1. Sc2SbAsO6 (R3m), biaxially strained by -1.6% in the (10-10) plane: DFT-PBEsol (remark: without LO-TO splitting) highest zone-center phonon 754 cm-1
2. In2GaP2Sb (I-4m2), at 0.5 GPa: HSEsol calculated band gap 0.72 eV
3. CuGe2P3 (Imm2), lattice fixed to that of CuSi2P3: DFT-PBEsol density of states within about 0.2 eV of the Fermi level 0.080 states/eV per atom
4. Zn2TiSi (P4/mmm): vdW-DF2 volume 15.6 Å³/atom
5. InGaYLa (F-43m): hybrid DFT (HSE06) (remark: without LO-TO splitting) highest zone-center phonon 134 cm-1
6. Ir6RuFe (Cmmm): r²SCAN+SOC (remark: not the ground state; doubtful: it includes the strain energy of another functional's geometry) energy of mixing from RuIr3 and FeIr3 in the I4/mmm structure 5.665 meV/atom
7. Al2Ni (Immm): DFT-PBEsol formation energy -0.41 eV/atom
8. ZnAu2LaGe (I-4m2): PET-OMat-S (machine-learned potential) elastic constant C44 24.95 GPa, Poisson's ratio (Hill average) 0.423, longitudinal speed of sound in a polycrystal 3.211 km/s, transverse speed of sound in a polycrystal 1.172 km/s, elastic Debye temperature 142.4 K